Formula, Space group, Functional, Formation energy per atom [eV atom⁻¹]
orthorhombic La2Ni3, "Cmce, #64", r2SCAN, -0.3
Fe2TiSi, Fm-3m, r²SCAN+rVV10, -0.6
tetragonal La2O2Te (lanthanum oxytelluride), "I4/mmm, #139", r²SCAN+rVV10, -3.3
cubic RbKGeF6, "F-43m, #216", r2SCAN, -3.0
monoclinic NiRuGe2, "P2_1, #4", r2SCAN, -0.2
triclinic HgI3Cl, "P1, #1", r²SCAN+rVV10, -0.3
cubic Li3OI, "Pm-3m, #221", r²SCAN+rVV10, -1.6
KIF6, R-3, vdW-DF-cx, -2.0